Computed values

compound & space group & system & functional & result \\
\hline
MoSSe & Pmmn, #59 & nanosheet, 2L & HSE06+D3 & mean distance to the closest neighbouring atom 2.421 Å; thickness between the outermost atoms 9.801 Å; mean layer spacing 6.459 Å \\
(001) intermetallic ZrIn$_2$ surface & I4$_1$/amd, #141 & film thickness 13.6 Å & r2SCAN meta-GGA & mean distance to the closest neighbouring atom 3.040 Å; slab thickness d between the centres of the outermost atoms 11.89 Å; shortest interatomic contact 2.991 Å \\
platinum tantalum selenide PtTa$_2$Se$_6$ & C2/m, #12 & nanosheet, 2L & r2SCAN+D3(BJ) & mean distance to the closest neighbouring atom 2.524 Å; thickness between the outermost atoms 10.09 Å; mean layer spacing 6.230 Å \\
(10$\bar{1}$0) intermetallic Zr$_2$Pd$_4$ZnAl surface & P$\bar{3}$m1, #164 & film thickness 3.7 Å & r2SCAN meta-GGA & mean distance to the closest neighbouring atom 2.567 Å; slab thickness d between the centres of the outermost atoms 2.894 Å; shortest interatomic contact 2.539 Å \\
ZrMn6Ge6 & P6/mmm & (10-11) surface, 3.8 Å film & DFT (PBEsol) & mean distance to the closest neighbouring atom 2.471 Å; slab thickness d between the centres of the outermost atoms 2.982 Å; shortest interatomic contact 2.413 Å \\
(101) KGaPo$_2$ surface & I4/mcm, #140 & film thickness 8.2 Å & HSE06 hybrid DFT & mean distance to the closest neighbouring atom 2.887 Å; slab thickness d between the centres of the outermost atoms 6.946 Å; shortest interatomic contact 2.555 Å \\
(110) ordered GaP$_{0.5}$As$_{0.5}$ surface & Pca2$_1$, #29 & film thickness 9.6 Å & HSE06 hybrid DFT & mean distance to the closest neighbouring atom 2.363 Å; slab thickness d between the centres of the outermost atoms 9.706 Å; shortest interatomic contact 2.254 Å \\
(010) Hg$_2$Zn$_3$Se$_4$Te surface & Imm2, #44 & film thickness 8.4 Å & r2SCAN meta-GGA & mean distance to the closest neighbouring atom 2.492 Å; slab thickness d between the centres of the outermost atoms 7.428 Å; shortest interatomic contact 2.399 Å \\